Computed values

We ran SOGGA11 on Zr3GeSi (space group C2/m) and found that its average DOS within approximately ±0.4 eV of the Fermi level is 0.726 states/eV per atom.